Simulation summary

Compound & Space group & System & Method & Remark & out-of-plane strain normal to (0001) [%] \\
\hline
InGaNSb & R3m & +2.4% biaxial strain in the (0001) plane & DFT-PBEsol & - & -1.544 \\
2H-copper aluminum dioxide & P63/mmc & -1% (0001) biaxial strain & DFT-PBEsol & doubtful & 0.353 \\
rhombohedral In3Ga2AsSb4 & R3m & -1.6% (0001) biaxial strain & DFT-PBEsol & - & 0.964 \\
GeSi3 & P3m1 & +2.4% biaxial strain in the (0001) plane & DFT-PBEsol & - & -0.729 \\
trigonal InAl2N3 & P3m1 & -1.5% (0001) biaxial strain & DFT-PBEsol & - & 0.698 \\
trigonal HfZr2TaN4 & P3m1 & -1.5% (0001) biaxial strain & DFT-PBE & - & 0.853 \\
trigonal VSnS4 & P3m1 & +1% (0001) biaxial strain & PBE+D3(BJ) & - & -0.839 \\
NiAl7 & P-6m2 & +0.75% biaxial strain in the (0001) plane & DFT-PBEsol & - & -0.335 \\
ilmenite nickel titanium trioxide & R-3 & -1.2% (0001) biaxial strain & DFT-PBE & - & 1.091 \\
trigonal HfTa2C3 & P-3m1 & -2.4% (0001) biaxial strain & DFT-PBE & - & 1.662 \\
rhombohedral Mn2ZrTiO6 & R3 & +2.4% (0001) biaxial strain & DFT-PBEsol & not the ground state & -2.275 \\
trigonal TaWS2Se2 & P3m1 & -1.5% (0001) biaxial strain & PBE+D3(BJ) & - & 0.409 \\
trigonal GaAlPSb & P3m1 & +2% (0001) biaxial strain & DFT-PBEsol & - & -0.855 \\
hexagonal Ru9Rh & P-6m2 & +1.2% (0001) biaxial strain & DFT-r2SCAN & - & -0.683 \\
trigonal SiGe & P3m1 & +3% (0001) biaxial strain & DFT-PBEsol & - & -1.130 \\
rhombohedral Hf2Zr2TiN5 & R-3m & +1% (0001) biaxial strain & DFT-PBEsol & - & -0.832 \\
rhombohedral Pd4Se3S5 & R3 & -0.8% (0001) biaxial strain & DFT-r2SCAN & - & 0.839 \\
hexagonal Zr4Al3 & P6/mmm & +1.2% (0001) biaxial strain & DFT-r2SCAN & - & -0.635 \\
trigonal HfTiSe2Te2 & P3m1 & -0.5% (0001) biaxial strain & r²SCAN+D3(BJ) & - & 0.252 \\
hexagonal Ni7Si4 & P-6m2 & +3% (0001) biaxial strain & DFT-PBEsol & - & -1.550 \\
NbW2MoS8 & P3m1 & -1% biaxial strain in the (0001) plane & PBE+D3(BJ) & - & 0.294 \\
hexagonal FeNbSe4 & P-6m2 & -2.4% (0001) biaxial strain & rev-vdW-DF2 & - & 1.484 \\
hexagonal Ni6As2P & P-6 & +1.5% (0001) biaxial strain & DFT-PBEsol & - & -2.029 \\
Ga2SiTe & P3m1 & -1% biaxial strain in the (0001) plane & PBE+D3(BJ) & - & 0.339 \\
hexagonal Be2Mn & P63/mmc & +1.6% (0001) biaxial strain & DFT-PBEsol & - & -0.670 \\
1T-hafnium(IV) selenide & P-3m1 & -0.75% (0001) biaxial strain & PBE+D3(BJ) & - & 0.280 \\
rhombohedral Ga4Br7 & R-3m & +0.75% (0001) biaxial strain & DFT-r2SCAN & - & -0.187 \\
rhombohedral calcium nitride bromide (Ca2NBr) & R-3m & +2.25% (0001) biaxial strain & DFT-PBEsol & - & -1.175 \\
trigonal ScInAl2As4 & P3m1 & +1.5% (0001) biaxial strain & DFT (LDA) & - & -1.167 \\
InGaP2 & R3m & +1% biaxial strain in the (0001) plane & DFT-PBE & - & -0.470 \\
rhombohedral Na2TaNbO6 & R3 & +1% (0001) biaxial strain & DFT-PBEsol & - & -0.660 \\
trigonal CrFeAs2 & P-3m1 & +1.5% (0001) biaxial strain & DFT-PBE & - & -1.170 \\